First-principles data

MgPd2Sb (Fm-3m) (face: (1 1 1), rich: Sb) was studied in r²SCAN+rVV10, where its surface energy of the lowest termination of (111) where Sb is richest equals 0.70 J/m² and its work function of the lowest termination of (111) where Sb is richest equals 4.96 eV.